{"formula": "ZrTi3Co2Ni2Ge4", "sg": "Pm", "case": "external pressure of 1.5 GPa", "xc": "r2SCAN+rVV10", "density of states N(E) averaged over approximately EF ± 0.4 eV [states/eV per atom]": 0.677}
{"formula": "Zr3Co8In", "sg": "P3m1", "case": "ferromagnetic order", "xc": "HSE", "density of states N(E) averaged over approximately EF ± 0.4 eV [states/eV per atom]": 0.387, "spin polarization near the Fermi level [%]": 1.50, "largest local magnetic moment (spin contribution) [μ_B]": 2.012}